Computed values

YPd8Ag2 [#12] / DFT (r2SCAN) / L* value: 81 / CIE a*: -1 / colour coordinate b*: 3 / chroma C*: 3
YCrIrO6 [#163] / r2SCAN+U / effective mass of conduction electrons within the a–b plane: 5.5 m_0